Ru3Sn7 (Im-3m), Bi substituting for Sn (7-fold site), 1 in 28 | r2SCAN | substitution energy 0.3 eV
orthorhombic Ni8AgCu4Sn3 (Pmmm, No. 47), Cd substitutional on Sn (site 1 of 2), sublattice concentration 1/6 | HSE06 (remark: doubtful: it includes the strain energy of another functional's geometry) | substitution energy 1.1 eV